Formula & System & Functional & Remark & ²H NMR quadrupolar coupling parameter C_Q [MHz] & η$_{Q}$ \\
\hline
amorphous In-Zn oxide (In:Zn = 1:2) & H atom (neighbours Zn at 1.60 Å (which has 3 O), Zn at 1.69 Å (4 O); nearest O at 2.73 and 2.84 Å) at interstitial H (charge -1; as H on metal; nearest metals Zn at 1.6 Å, Zn at 1.7 Å, Zn at 3.2 Å, Zn at 3.2 Å and Zn at 3.2 Å) & r2SCAN meta-GGA & such values missed their lab check, which had only other elements; a learned potential made the glass; usually not the lowest form at this charge; the sign means little, as η is near 1 & 0.051 & 0.92 \\
amorphous phase of In-Ga-Zn-O with 2:1:3 cation stoichiometry & H atom (neighbours Ga at 1.55 Å (which has 3 O), Zn at 1.89 Å (4 O); nearest O at 2.47 and 2.64 Å) at interstitial H (charge -1; as H on metal; nearest metals Ga at 1.6 Å, Zn at 1.9 Å, Zn at 3.1 Å, In at 3.2 Å and In at 3.3 Å) & HSE06 on r2SCAN geometries & such values missed their lab check, which had only other elements; a learned potential made the glass; usually not the lowest form at this charge; includes a lasting rearrangement of the glass & 0.095 & 0.08 \\
amorphous phase of In-Ga-Zn-O with 3:1:1 cation stoichiometry & H atom (neighbours In at 1.83 Å (which has 4 O), In at 2.09 Å (4 O); nearest O at 2.42 and 2.53 Å) at an O vacancy holding one H (charge +1; as H on metal; the missing O was bonded to 3 In and 1 Zn; nearest metals In at 2.1 Å, In at 2.2 Å, Zn at 2.2 Å, In at 2.4 Å and Ga at 2.9 Å) & HSE06 on r2SCAN geometries & such values missed their lab check, which had only other elements; a learned potential made the glass & 0.041 & 0.42 \\
In-Ga-O in the amorphous phase (In:Ga at. ratio 1:1) & H atom (neighbours Ga at 1.54 Å (which has 3 O); nearest O at 2.45 and 2.68 Å) at interstitial H (charge -1; as H on metal; nearest metals Ga at 1.5 Å, Ga at 2.6 Å, Ga at 2.9 Å, In at 2.9 Å and Ga at 3.0 Å) & r2SCAN meta-GGA & such values missed their lab check, which had only other elements; a learned potential made the glass; usually not the lowest form at this charge; includes a lasting rearrangement of the glass & 0.081 & 0.04 \\
amorphous phase of In-Ga-Zn-O with 3:1:2 cation stoichiometry & H atom (of a hydroxyl; nearest O at 0.972 and 2.14 Å; its O has Zn at 1.95 Å (which has 4 O), In at 2.26 Å (5 O), In at 2.47 Å (7 O)) at interstitial H (charge -1; as a hydroxyl; nearest metals Zn at 2.6 Å, In at 2.8 Å, Ga at 2.8 Å, In at 2.8 Å and Zn at 2.9 Å) & LAK on r2SCAN geometries & such values missed their lab check, which had only other elements; a learned potential made the glass; it may ionize in a larger cell; metals trap two of the electrons, and in HSE06 such forms are almost never as stable as charge +1 & 0.274 & 0.02 \\
amorphous phase of In-Ga-Zn-O with 1:1:2 cation stoichiometry & H atom (of a hydroxyl; nearest O at 1.008 and 1.65 Å; its O has Zn at 1.90 Å (which has 4 O), Zn at 2.06 Å (4 O), In at 2.32 Å (6 O)) at interstitial H (charge +1; as a hydroxyl; nearest metals Zn at 2.4 Å, Zn at 2.6 Å, Zn at 2.8 Å, Ga at 2.9 Å and In at 3.0 Å) & HSE06 on r2SCAN geometries & such values missed their lab check, which had only other elements; a learned potential made the glass; includes a lasting rearrangement of the glass & 0.177 & 0.02 \\
melt-quenched amorphous InGaZnO$_{4}$ (quench rate 3 K/ps) & H atom (of a hydroxyl; nearest O at 0.980 and 2.13 Å; its O has Ga at 1.91 Å (which has 4 O), Ga at 1.93 Å (4 O)) at interstitial H (charge -1; as a hydroxyl; nearest metals Ga at 2.4 Å, Ga at 2.4 Å, Zn at 2.6 Å, Ga at 3.2 Å and Ga at 3.3 Å) & LAK on r2SCAN geometries & such values missed their lab check, which had only other elements; a learned potential made the glass; it may ionize in a larger cell; metals trap two of the electrons, and in HSE06 such forms are almost never as stable as charge +1 & 0.256 & 0.11 \\
amorphous phase of In-Ga-Zn-O with 2:3:1 cation stoichiometry & H atom (neighbours Ga at 1.63 Å (which has 3 O), In at 1.96 Å (4 O); nearest O at 2.59 and 2.60 Å) at interstitial H (charge -1; as H on metal; nearest metals Ga at 1.6 Å, In at 2.0 Å, Zn at 3.0 Å, Ga at 3.1 Å and In at 3.5 Å) & HSE06 on r2SCAN geometries & such values missed their lab check, which had only other elements; a learned potential made the glass; usually not the lowest form at this charge; includes a lasting rearrangement of the glass & 0.072 & 0.32 \\
amorphous phase of In-Ga-Zn-O with 2:1:2 cation stoichiometry & H atom (neighbours Ga at 1.63 Å (which has 3 O), Zn at 1.78 Å (3 O), In at 2.37 Å (4 O); nearest O at 2.69 and 2.90 Å) at an O vacancy holding two H (charge 0; as two H on metals; the missing O was bonded to 1 In, 1 Ga and 1 Zn; nearest metals Ga at 1.7 Å, Zn at 2.1 Å, In at 2.2 Å, Zn at 3.4 Å and Ga at 3.5 Å) & r2SCAN meta-GGA & such values missed their lab check, which had only other elements; a learned potential made the glass & 0.061 & 0.50 \\
In-Zn-O in the amorphous phase (In:Zn at. ratio 1:3) & H atom (of a hydroxyl; nearest O at 0.979 and 1.96 Å; its O has Zn at 2.06 Å (which has 4 O), Zn at 2.07 Å (4 O), In at 2.18 Å (6 O)) at interstitial H (charge +1; as a hydroxyl; nearest metals Zn at 2.3 Å, Zn at 2.5 Å, Zn at 2.5 Å, Zn at 2.5 Å and In at 2.6 Å) & LAK on r2SCAN geometries & such values missed their lab check, which had only other elements; a learned potential made the glass & 0.250 & 0.06 \\
amorphous phase of In-Ga-Zn-O with 4:2:3 cation stoichiometry & H atom (neighbours Zn at 1.64 Å (which has 3 O), Zn at 1.89 Å (3 O); nearest O at 2.58 and 2.69 Å) at an O vacancy holding one H (charge -1; as H on metal; the missing O was bonded to 1 In, 1 Ga and 2 Zn; nearest metals Zn at 1.6 Å, Ga at 1.7 Å, Zn at 2.0 Å, In at 2.6 Å and Zn at 3.2 Å) & r2SCAN meta-GGA & such values missed their lab check, which had only other elements; a learned potential made the glass; it may ionize in a larger cell; metals trap two of the electrons, and in HSE06 such forms are almost never as stable as charge +1 & 0.051 & 0.32 \\
amorphous In-Ga-Zn oxide (In:Ga:Zn = 1:1:4) & H atom (neighbours Zn at 1.69 Å (which has 3 O), Zn at 1.81 Å (3 O), Zn at 1.84 Å (3 O); nearest O at 2.67 and 2.75 Å) at an O vacancy holding one H (charge +1; as H on metal; the missing O was bonded to 1 In and 3 Zn; nearest metals Zn at 1.8 Å, Zn at 1.8 Å, Zn at 2.0 Å, In at 2.4 Å and Ga at 3.6 Å) & LAK on r2SCAN geometries & such values missed their lab check, which had only other elements; a learned potential made the glass; the sign means little, as η is near 1 & 0.044 & 1 \\
In-Zn-O in the amorphous phase (In:Zn at. ratio 5:1) & H atom (neighbours In at 1.78 Å (which has 4 O), In at 2.20 Å (4 O); nearest O at 2.59 and 2.85 Å) at an O vacancy holding one H (charge +1; as H on metal; the missing O was bonded to 3 In; nearest metals In at 2.1 Å, In at 2.3 Å, In at 2.4 Å, Zn at 3.1 Å and In at 3.8 Å) & HSE06 on r2SCAN geometries & such values missed their lab check, which had only other elements; a learned potential made the glass & 0.059 & 0.20 \\
amorphous phase of In-Ga-Zn-O with 1:2:1 cation stoichiometry & H atom (of a hydroxyl; nearest O at 0.989 and 1.75 Å; its O has Ga at 1.84 Å (which has 4 O), Zn at 2.11 Å (5 O)) at an O vacancy holding two H (charge +2; as one H on metal and a hydroxyl; the missing O was bonded to 2 Ga and 1 Zn; nearest metals Ga at 1.7 Å, Zn at 2.1 Å, Ga at 2.9 Å, Ga at 3.1 Å and Zn at 3.3 Å) & LAK on r2SCAN geometries & such values missed their lab check, which had only other elements; a learned potential made the glass; includes a lasting rearrangement of the glass & 0.218 & 0.13 \\
In-Ga-O in the amorphous phase (In:Ga at. ratio 1:5) & H atom (neighbours Ga at 1.57 Å (which has 3 O); nearest O at 2.44 and 2.50 Å) at interstitial H (charge -1; as H on metal; nearest metals Ga at 1.6 Å, Ga at 2.3 Å, Ga at 2.4 Å, Ga at 2.9 Å and In at 3.2 Å) & LAK on r2SCAN geometries & such values missed their lab check, which had only other elements; a learned potential made the glass; usually not the lowest form at this charge & 0.084 & 0.09 \\
amorphous phase of In-Ga-Zn-O with 3:2:1 cation stoichiometry & H atom (neighbours In at 1.78 Å (which has 5 O), In at 2.17 Å (5 O); nearest O at 2.21 and 2.50 Å) at interstitial H (charge -1; as H on metal; nearest metals In at 1.8 Å, In at 2.2 Å, Zn at 2.8 Å, In at 3.2 Å and Ga at 3.4 Å) & LAK on r2SCAN geometries & such values missed their lab check, which had only other elements; a learned potential made the glass; usually not the lowest form at this charge & 0.051 & 0.36 \\